Calculated properties

bixbyite In₂O₃ (space group Ia3̄), N_O-N_O complex, charge +1, spin 1/2, about C2 symmetry, nucleus: In with 4 O at 2.12 to 2.16 Å and 2 N at 2.22 Å, 2.22 Å from the atom with the most spin
functional: PBEsol on HSE06 geometries
remark: the isotropic part lacks core polarization
isotropic ¹¹⁵In hyperfine coupling a: -234 MHz
axial ¹¹⁵In hyperfine coupling b (A∥ = a + 2b): 22.7 MHz